{"formula": "Sr₂PtZn", "sg": "Amm2, orthorhombic", "case": "(010) slab, 8.9 Å film", "xc": "PBEsol", "work function [eV]": 2.96}